Calculated properties

scalar-relativistic PBE0 predicts that an isolated pair of neutral Mn and La atoms (lowest electronic state found, relative to the separate atoms) (remark: not checked against measurements) has an interaction potential at an internuclear distance of 1.3 Å of 30.46 eV, an interaction potential at an internuclear distance of 1.4 Å of 18.05 eV, an interaction potential at an internuclear distance of 1.5 Å of 10.40 eV, an interaction potential at an internuclear distance of 1.6 Å of 5.592 eV, an interaction potential at an internuclear distance of 1.8 Å of 1.166 eV and an interaction potential at an internuclear distance of 2 Å of -0.274 eV.
scalar-relativistic LDA gives a two-atom system of uncharged F and Zr in free space (lowest-lying state found, measured from the free-atom dissociation limit) (remark: not checked against measurements) an interaction potential at an internuclear distance of 1.6 Å of -6.607 eV.
scalar-relativistic CCSD(T) predicts that a two-atom system of uncharged Ar and Sr in free space (lowest-lying state found, measured from the free-atom dissociation limit) (remark: not checked against measurements) has an interaction potential at an internuclear distance of 2.8 Å of 0.471 eV, an interaction potential at an internuclear distance of 3 Å of 0.312 eV, an interaction potential at an internuclear distance of 3.25 Å of 0.196 eV, an interaction potential at an internuclear distance of 3.5 Å of 0.123 eV, an interaction potential at an internuclear distance of 3.75 Å of 0.072 eV and an interaction potential at an internuclear distance of 4 Å of 0.038 eV.
scalar-relativistic PBE0 predicts that a two-atom system of uncharged Cl and Sn in free space (lowest-lying state found, measured from the free-atom dissociation limit) (remark: not checked against measurements) has an interaction potential at an internuclear distance of 1.2 Å of 61.10 eV, an interaction potential at an internuclear distance of 1.3 Å of 40.41 eV, an interaction potential at an internuclear distance of 1.4 Å of 25.89 eV, an interaction potential at an internuclear distance of 1.5 Å of 15.75 eV, an interaction potential at an internuclear distance of 1.6 Å of 8.764 eV and an interaction potential at an internuclear distance of 1.8 Å of 0.861 eV.